Crystal	Space group	System	Theory	Remark	Work function [eV]
MoVS3Se	No. 6	isolated sheet, 1L	rVV10	doubtful	6.02
Pt3GeBi5	No. 157	(10-10)-oriented surface, t_film = 22.7 Å	HSE12	-	4.27
W3Mo	No. 139	(100)-oriented surface, t_film = 11.1 Å	r2SCAN	-	4.72
BaZnGa	No. 62	(010)-oriented surface, t_film = 7.3 Å	r2SCAN	-	2.79